Calculated properties

aluminium nitride, Fe interstitial (Feᵢ), charge +3, 1 unpaired electron by HSE06 -> Fe self-force constant along the softest principal axis 21.9 eV/Å², intermediate principal value of the onsite force-constant tensor Φii of the iron atom 29.8 eV/Å², on-site IFC of Fe (stiffest axis) 29.8 eV/Å²